DFT results

| Crystal | Symmetry | System | Method | Remark | Result |
|---|---|---|---|---|---|
| Li2MnSiSe4 | I-42m | (001) plane strained biaxially by +0.75% | hybrid DFT (HSE06) | - | net magnetic moment μ 0.62 Bohr magnetons per atom |
| KRhSe2 | R-3m | - | DFT (PBEsol) | doubtful | relative permittivity εr (electronic contribution, averaged over directions) 12.66; directionally averaged long-wavelength refractive index 3.559 |
| Cd2BiCl | R3m | - | WC | - | density of states within about 0.2 eV of the Fermi energy 0.209 states/eV per atom; average vF 4.384 10⁵ m/s |
| FrKScAgCl6 | F-43m | - | HSE06+BSE | - | binding energy of the lowest zero-momentum exciton 1.212 eV; energy of the first bright exciton 3.906 eV; reflectance (589 nm) 9.441 %; refractive index at 589 nm 1.887 |
| Fe2CoAlC | P4/mmm | - | DFT (r2SCAN) | doubtful | lowest Γ-point phonon frequency excluding acoustic modes (imaginary reported as negative) 157.7 cm⁻¹ |
| C6H3F3 | C2/c | at a pressure of 2 GPa | DFT (LDA) | - | conduction-band effective mass 2.98 m_0 |
| CuPd4Se | C2/m | - | DFT (r2SCAN) | - | atomic volume 14.9 Å³/atom |
| Ta2Ag2C | R-3m | - | DFT (PBEsol) | - | density of states within about 0.2 eV of the Fermi energy 0.545 states/eV per atom; Hill shear modulus 51.35 GPa; E_VRH 139.9 GPa; elastic stiffness constant C11 251.6 GPa; elastic stiffness constant C12 148.3 GPa; elastic stiffness constant C13 119.2 GPa |
| Sc3InGaN5 | Imm2 | - | DFT (PBEsol) | - | formation energy -1.20 eV/atom |
| YPt2Ge2 | I4/mmm | - | PBEsol+SOC | - | calculated VBM–CBM gap 0.00 eV |
| Ta2W5 | R-3m | - | hybrid DFT (HSE06) | - | elastic stiffness constant C33 406.8 GPa; elastic stiffness constant C44 137.5 GPa; Poisson's ratio (Hill) 0.309; speed of sound (longitudinal, polycrystalline) 4.967 km/s; aggregate shear-wave velocity VS 2.611 km/s; Debye characteristic temperature from elastic data 342.5 K |
| MgIrSn2 | Cmcm | uniaxial ε_[001] = +3%, ε⊥ = 0 | MS-PBEl | - | calculated VBM–CBM gap 0.00 eV |